First-principles data

formula  symmetry  system  lab value  method  remark  calculated energy gap [eV]
Y3PdAg2  No. 123  -  -  HSEsol  -  0.0
Li2SrAsH  Cmcm  -  -  HSE06  -  1.9
TiAuIn  No. 63  -  -  HSE06  -  0.0
GaBP2  No. 156  -  -  MS0  -  0.7
AuIn  No. 194  -  AuIn (phase not stated): band gap = 0 eV (a metal, no gap)  OFR2  -  0.0
half-Heusler HfPtPb  F-43m  (110) surface, 6.8 Å film  -  HSE06  -  0.0
CaPtZnAl2(1 0 0) surface  No. 107  thickness t = 10.3 Å  -  PBEsol  -  0.0
La2RuIr3  P63/mmc  (10-10) surface, 14.1 Å film  -  r2SCAN  -  0.0
NaRhF6  Fm-3m  (001) surface, 12.5 Å film  -  HSE06  doubtful  1.4
Mn3Ge(3 1 1) surface  No. 221  thickness t = 6.5 Å  bulk Mn3Ge (phase not stated): band gap = 0 eV (a metal, no gap)  PBEsol  doubtful  0.0
A15 Mo3Si  No. 223  -  band gap = 0 eV (a metal, no gap)  r²SCAN-L  -  0.0
Ba2TiMnSe6  -  film with its surfaces parallel to the (10-10) planes, thickness ≈ 12 Å  -  PBEsol+DMFT  not the ground state  0.0
Na2TaVSe4(11-20) surface  No. 187  thickness t = 8.6 Å  -  r2SCAN  -  0.0
Cs4PdPtNi2H12  No. 12  -  -  PBEsol  -  0.0
Ni3GeSi  P-6m2  (11-20) surface, 11.4 Å film  -  r²SCAN+rVV10  -  0.0
CaAg4Sb  No. 216  -  -  OFR2  -  0.0
Fe6Co(11-20) surface  No. 148  thickness t = 5.2 Å  -  r2SCAN  -  0.0
Ru4FeAl5  No. 123  -  -  HSE06  -  0.0
HfNbCSn(11-20) surface  No. 164  thickness t = 6.5 Å  -  HSE06  -  0.0
W3Se5Te  No. 8  -  -  HSE06+D3  -  1.5
ZnTe  No. 2  -  ZnTe (F-43m): band gap = 2.2 eV (approximate)  r²SCANh  -  2.2
GaAl2BP4  No. 156  -  -  HSE03  -  1.4
Zr4CoAg(1 1 0) surface  No. 123  thickness t = 4.5 Å  -  HSE06  -  0.0
BaOsF6  R-3  (11-20) surface, 11.2 Å film  -  HSE06  -  1.9